Calculated properties

* fluorinated m-ZrO₂(1̄11) with 18.0 F/nm², reaction Zr* + 4 F* + CH3SH(g) → Zr vacancy + ZrF3(SCH3)(g) + HF(g) at a top Zr atom (originally bonded to 6 F; already out on the surface, 6.4 Å from its lattice site), with surface reconstruction, 1.33 nm² surface cell: r2SCAN+rVV10 (remark: this method missed its lab check on which materials etch; the surface has many rebuilt forms, and lower ones may exist; the surface is metastable, as it has a lower form) overall reaction energy per atom removed 3.46 eV
* GaF₃(011̄2), fivefold site, reaction Ga* + 3 F* + Hdmae(g) → Ga vacancy + GaF2(dmae)(g) + HF(g) (dmae = 2-dimethylaminoethoxide) at a top Ga atom (originally bonded to 5 F), 2.01 nm² slab cell: HSE06-D3(BJ)//r2SCAN+rVV10 (remark: r2SCAN+rVV10 missed its lab check on which materials etch) overall reaction energy per atom removed 3.21 eV